According to DFT (PBEsol), PbCoC₂O₆ [R-3m] has a DOS near EF (about ±0.2 eV) of 0.477 states/eV per atom, a spin polarization near the Fermi level of -100 % and a largest on-site spin moment of 2.481 Bohr magnetons.